First-principles data

At the DFT-HSE06 level, Cd2KCsCl4Br2 [I4/mmm] shows a direction-averaged hole mass mh (harmonic mean) of 0.550 m_0, a Hill shear modulus of 13.70 GPa, an isotropic Young's modulus in the Voigt–Reuss–Hill (VRH) scheme of 35.80 GPa, a Γ-point frequency of the computational cell's topmost phonon branch of 259.4 cm-1, a Poisson's ratio νH in the Hill approximation of 0.307 and a polycrystalline longitudinal sound velocity of 3.606 km/s.
At the mBEEF level, SnCa6Se2S6 [Fm-3m] shows a direction-averaged hole mass mh (harmonic mean) of 0.649 m_0.
At the r2SCAN+rVV10 level, ordered Mo0.5W0.5O3 [P4/n] (remark: doubtful) shows a direction-averaged hole mass mh (harmonic mean) of 1.318 m_0.
At the PBEsol+U level, ZrMg2O4 [C2/m] shows a direction-averaged hole mass mh (harmonic mean) of 0.953 m_0, a Hill shear modulus of 55.84 GPa, an isotropic Young's modulus in the Voigt–Reuss–Hill (VRH) scheme of 146.8 GPa, a Poisson's ratio νH in the Hill approximation of 0.315 and a polycrystalline longitudinal sound velocity of 7.471 km/s.